Calculated properties

Q: What does HSE06 give for MnPd$_2$In (space group Fm-3m)?
A: The lowest zone-centre optic mode frequency (negative when imaginary) is 111.1 cm-1.

Task: estimate the SevenNet-l3i5 (machine-learned potential) result for ordered Mg$_{0.75}$Hg$_{0.25}$S (space group Cmmm).
Answer: lowest zone-centre optic mode frequency (negative when imaginary) 56.66 cm-1